Simulation summary

Q: What does PET-OMat-S (machine-learned potential) give for PbSn2ZnS4 (P2/m)?
A: The volume is 23.5 Å³/atom.